Compound  Symmetry  Case  Method  Remark  Result
PbCd2SnSe4  #69  -  r2SCAN-L  doubtful: it includes the strain energy of another functional's geometry  ΔE_f -0.57 eV per atom
Zr4AsSe5  #12  +2.4% biaxial strain in the (001) plane  HSE12  -  electronic density of states near the Fermi level (within about 0.2 eV) 0.292 states/eV per atom; E_strained − E_unstrained 13.09 meV per atom; average in-plane stress (tensile positive) 3.567 GPa